Crystal, Space group, Method, Remark, "E_mix (ref. Fe3Ga and Ni3Ga, both Pm-3m) [meV per atom]"
Fe-Ni-Ga compound Fe5NiGa2, I4/mmm, r²SCAN, doubtful: the cell and its end members may not have kept one structure, 14.61
Fe-Ni-Ga compound FeNi5Ga2, I4/mmm, GGA-PBEsol, doubtful: the cell and its end members may not have kept one structure, 27.23